Computed values

Sn2RuSe6 (P3m1); r2SCAN+rVV10; volume: 24.1 Å³/atom
Li2Ti3Bi2Te2 (P-3m1, no. 164); r²SCAN; density: 6.48 g/cm³; energy above competing phases: 100 meV/atom; cohesive energy: 3.51 eV/atom; states at Fermi level: 0.09 per eV per atom